Simulation summary

r2SCAN meta-GGA predicts that GdWO4Br [P-1] has an energy above the convex hull of 0.0 meV per atom, a cohesive energy of 6.24 eV per atom, a mass per unit volume of 6.29 g/cm3 and a DFT+SOC formation energy of -2.706 eV per atom.

r2SCAN meta-GGA predicts that Yb₂Zn₁₇ [R3̄m] has an electronic DOS at the Fermi energy of 0.45 per eV per atom.